Calculated properties

r2SCAN meta-GGA run on Ba2 O7 V2 (space group P-1, triclinic) finished: phonon free energy F_ph(50 K) = 66 meV atom⁻¹, phonon free energy F_ph(100 K) = 63 meV atom⁻¹, phonon free energy F_ph(200 K) = 50 meV atom⁻¹, phonon free energy F_ph(298 K) = 29 meV atom⁻¹, phonon free energy F_ph(600 K) = -72 meV atom⁻¹, phonon free energy F_ph(1000 K) = -260 meV atom⁻¹
r²SCAN+rVV10 run on BaAg2ZrS4 (space group I222) finished: phonon free energy F_ph(50 K) = 29 meV atom⁻¹, phonon free energy F_ph(100 K) = 23 meV atom⁻¹, phonon free energy F_ph(200 K) = -2 meV atom⁻¹, phonon free energy F_ph(298 K) = -37 meV atom⁻¹, phonon free energy F_ph(600 K) = -188 meV atom⁻¹, phonon free energy F_ph(1000 K) = -447 meV atom⁻¹
r²SCAN+U run on CoAl2O4 spinel finished: phonon free energy F_ph(50 K) = 84 meV atom⁻¹, phonon free energy F_ph(100 K) = 83 meV atom⁻¹, phonon free energy F_ph(200 K) = 79 meV atom⁻¹, phonon free energy F_ph(298 K) = 69 meV atom⁻¹, phonon free energy F_ph(600 K) = 5 meV atom⁻¹, phonon free energy F_ph(1000 K) = -133 meV atom⁻¹
r2SCAN meta-GGA run on Hg1 Na2 O2 (space group I4/mmm, tetragonal) finished: phonon free energy F_ph(50 K) = 45 meV atom⁻¹, phonon free energy F_ph(100 K) = 42 meV atom⁻¹, phonon free energy F_ph(200 K) = 26 meV atom⁻¹, phonon free energy F_ph(298 K) = 1 meV atom⁻¹, phonon free energy F_ph(600 K) = -116 meV atom⁻¹, phonon free energy F_ph(1000 K) = -329 meV atom⁻¹
r²SCAN+rVV10 run on Ga1 Na3 P4 Sr3 (space group P63mc, hexagonal) finished: phonon free energy F_ph(50 K) = 30 meV atom⁻¹, phonon free energy F_ph(100 K) = 26 meV atom⁻¹, phonon free energy F_ph(200 K) = 7 meV atom⁻¹, phonon free energy F_ph(298 K) = -23 meV atom⁻¹, phonon free energy F_ph(600 K) = -158 meV atom⁻¹, phonon free energy F_ph(1000 K) = -397 meV atom⁻¹
r2SCAN meta-GGA run on marcasite-type RuSb2 finished: phonon free energy F_ph(50 K) = 30 meV atom⁻¹, phonon free energy F_ph(100 K) = 27 meV atom⁻¹, phonon free energy F_ph(200 K) = 8 meV atom⁻¹, phonon free energy F_ph(298 K) = -21 meV atom⁻¹, phonon free energy F_ph(600 K) = -154 meV atom⁻¹, phonon free energy F_ph(1000 K) = -390 meV atom⁻¹
r²SCAN+rVV10 run on Ge3 S2 Se1 (space group P21/m, monoclinic) finished: phonon free energy F_ph(50 K) = 28 meV atom⁻¹, phonon free energy F_ph(100 K) = 23 meV atom⁻¹, phonon free energy F_ph(200 K) = 0.0 meV atom⁻¹, phonon free energy F_ph(298 K) = -33 meV atom⁻¹, phonon free energy F_ph(600 K) = -178 meV atom⁻¹, phonon free energy F_ph(1000 K) = -430 meV atom⁻¹
r²SCAN+rVV10 run on CsLuS2 (space group P63/mmc) finished: phonon free energy F_ph(50 K) = 28 meV atom⁻¹, phonon free energy F_ph(100 K) = 23 meV atom⁻¹, phonon free energy F_ph(200 K) = 1 meV atom⁻¹, phonon free energy F_ph(298 K) = -32 meV atom⁻¹, phonon free energy F_ph(600 K) = -177 meV atom⁻¹, phonon free energy F_ph(1000 K) = -428 meV atom⁻¹
r2SCAN meta-GGA run on Ba3Er2Cu2PtO10 (space group C2/m) finished: phonon free energy F_ph(50 K) = 53 meV atom⁻¹, phonon free energy F_ph(100 K) = 51 meV atom⁻¹, phonon free energy F_ph(200 K) = 38 meV atom⁻¹, phonon free energy F_ph(298 K) = 16 meV atom⁻¹, phonon free energy F_ph(600 K) = -88 meV atom⁻¹, phonon free energy F_ph(1000 K) = -282 meV atom⁻¹
r2SCAN meta-GGA run on Ca2 Cu1 Mg2 P3 (space group P63/mmc, hexagonal) finished: phonon free energy F_ph(50 K) = 41 meV atom⁻¹, phonon free energy F_ph(100 K) = 39 meV atom⁻¹, phonon free energy F_ph(200 K) = 25 meV atom⁻¹, phonon free energy F_ph(298 K) = 2 meV atom⁻¹, phonon free energy F_ph(600 K) = -111 meV atom⁻¹, phonon free energy F_ph(1000 K) = -319 meV atom⁻¹
r2SCAN meta-GGA run on T′-Nd2CuO4 finished: phonon free energy F_ph(50 K) = 54 meV atom⁻¹, phonon free energy F_ph(100 K) = 52 meV atom⁻¹, phonon free energy F_ph(200 K) = 40 meV atom⁻¹, phonon free energy F_ph(298 K) = 21 meV atom⁻¹, phonon free energy F_ph(600 K) = -78 meV atom⁻¹, phonon free energy F_ph(1000 K) = -266 meV atom⁻¹
r2SCAN meta-GGA run on Ba4CuSb3O12 (space group Im-3m) finished: phonon free energy F_ph(50 K) = 51 meV atom⁻¹, phonon free energy F_ph(100 K) = 49 meV atom⁻¹, phonon free energy F_ph(200 K) = 36 meV atom⁻¹, phonon free energy F_ph(298 K) = 14 meV atom⁻¹, phonon free energy F_ph(600 K) = -92 meV atom⁻¹, phonon free energy F_ph(1000 K) = -290 meV atom⁻¹